{"formula": "trigonal LuYO3", "sg": "P3m1", "xc": "HSE06@PBE", "theoretical smallest direct gap [eV]": 5.945}